Computed values

| Compound | Symmetry | Case | Method | Remark | Result |
|---|---|---|---|---|---|
| RbAuTe | #194 | As-for-Te substitution, 1 in every 8 substituted | BLYP+D3 | doubtful | net spin magnetic moment per cell 0.252 μ_B; maximum local spin moment 0.045 μ_B |
| AlB2-type MgB₂ | #191 | Ru-for-Mg substitution, 1 in every 18 substituted | GGA-PBEsol | - | energy of substitution -0.6 eV |
| LiTlZnSe₂ | #12 | (110) slab, film 11.6 angstroms in thickness | r²SCAN | - | E_vac − E_CBM 3.4 eV |
| WRu3Al2 | - | (110) film, about 8 Å thick ({110} on the underlying cubic axes) | GGA-PBEsol | - | N(E) within ~0.2 eV of E_F 0.664 states/eV per atom |
| Ti4TaRu5 | P4/mmm | (110) surface, 8.7 Å film | AM05 | - | vacuum work function 4.1 eV |
| TiAs2-type HfSb₂ | - | (010) slab, film 3.7 angstroms in thickness | rev-vdW-DF2 | doubtful: it includes the strain energy of another functional's geometry | surface energy σ 0.9 J m⁻² |
| In₃Ga₃As₂Sb₄ | #25 | Zn-for-Ga substitution (site 1 of 3), 1 in every 6 substituted | PET-MAD-S 1.6 (machine-learned potential) | - | energy of substitution 0.3 eV |
| ordered Cd₀.₅Zn₀.₅PbAs₂ | #82 | - | PET-MAD-S 1.6 (machine-learned potential) | - | G_VRH 23.34 GPa; Young's modulus (Voigt–Reuss–Hill average) 60.98 GPa; elastic stiffness c11 71.81 GPa; elastic stiffness c12 42.02 GPa; elastic stiffness c13 42.78 GPa; elastic stiffness c33 73.09 GPa |